DFT results

We ran HSE06 on r2SCAN geometries on an O atom (bonded to 2 In, 1 Ga and 1 Zn; 3.01 Å from the defect) at an O vacancy (charge 0; the missing O was bonded to 2 In and 1 Ga; nearest metals Ga at 1.6 Å, In at 1.8 Å, In at 2.4 Å, Ga at 3.3 Å and Zn at 3.4 Å) in amorphous InGaZnO4 (cooled at 3 K/ps) (remark: such values missed their lab check; a learned potential made the glass) and found that its ¹⁷O QCC (C_Q) is -2.93 MHz.